Calculated properties

At the DFT (PBEsol) level, As substituting for Si (As_{Si}) in Mn₂FeSi [I4/mmm, no. 139] (1 in every 8 substituted) (remark: doubtful) shows a cell length a of 3.910 Å, a c-axis length of 11.23 Å, a mean dopant–neighbour distance over the 8 closest atoms of 2.416 Å and a relative variation of the volume per atom of 0.710 %.
At the r2SCAN+SOC level, Bi substituting for Cu in Ba2CuO3 [Immm] (20% Bi) (remark: doubtful: the cells may differ in a second way, such as a distortion that only some of them made, so their differences needn't come from the stated change) shows a near-Fermi-level density of states (DOS, window half-width ≈ 0.4 eV) of 0.172 states/eV per atom.